Computed values

Within r²SCAN, the V_Rh–Ar complex in orthorhombic RhSi [No. 62] (Ar next to 3 Rh and 5 Si, host Si displaced off the lattice sites) is found to have a Bader charge of Ar of -0.11 e and a Bader volume of Ar of 15.6 Å³.
an added argon atom in amorphous TaN (in one cell, at the highest saddle of the easiest endless path, with nearby atoms Ta 2.41, Ta 2.43, N 2.45, Ta 2.47, N 2.48, N 2.56, Ta 2.57, N 2.60 Å away) was studied in r²SCAN (remark: a learned potential made the glass), where its Bader charge of Ar equals -0.15 e, its rough partial volume of Ar equals 20.4 Å³ and its largest displacement of a host atom (one of N) equals 2.10 Å.